DFT results

Q: What does r2SCAN on HSE06 geometries give for an In dopant on a Hf site in orthorhombic HfO₂ (space group Pca2₁) (charge 0, spin 1/2, about C1 symmetry, nucleus: Hf with 7 O at 2.09 to 2.24 Å, 3.54 Å from the atom with the most spin) (remark: a lower, rearranged state exists; the electron may be partly the host's own; the isotropic part lacks core polarization)?
A: The isotropic hyperfine coupling constant of ¹⁷⁷Hf is -12.8 MHz and the ¹⁷⁷Hf dipolar HFC A_dip (A∥ = A_iso + 2A_dip) is -0.34 MHz.